DFT results

Crystal  System  Functional  Remark  C 1s binding energy (referenced to the vacuum level of the adsorbate-free surface, calibrated to one measured line) [eV]
bare α-quartz SiO₂(0001) surface closed by Si–O–Si bridges  C atom (in C3H8N; bonded to 3 H and C) of the adsorbed product of the step Hf(NEtMe)4 → Hf(NEtMe)3* + NEtMe*, 0.70 nm⁻² coverage  r2SCAN ΔSCF on r2SCAN+rVV10 geometries  its lab check passed, but had no case like this; the product may have lower forms  290.88
am-HfO₂ with a surface OH concentration of 6.7 per nm²  C atom (in a molecule with no bond to the surface; bonded to 2 H and 2 C; one of 2 alike) of intact adsorbed 3-hexyne, 0.84 nm⁻² coverage  HSE06 ΔSCF on r2SCAN+rVV10 geometries  its lab check passed, but had no case like this; one small patch, and a learned potential made the glass  290.19
bare β-Si3N4(0001)  C atom (bonded to 3 H and C) of intact adsorbed Pt(MeCp)Me3, coverage 0.67 per nm²  HSE06 ΔSCF on r2SCAN+rVV10 geometries  its lab check passed, but had no case like this; the surface is metastable, as it has a lower form; partly dissociated, with a bond stretched by over 18%; at best metastable, as a reacted form is lower  291.18